ScAg2 (I4/mmm)
functional: r2SCAN
remark: doubtful: it includes the strain energy of another functional's geometry
formation energy: -0.30 eV/atom

1T-PtSe2 (P-3m1), neutral Li interstitial, under +2.4% of biaxial strain in the (0001) plane, 27-atom cell, Se-rich
functional: PET-OMAD-S (machine-learned potential)
remark: doubtful: it includes the strain energy of another functional's geometry
formation energy: -1.14 eV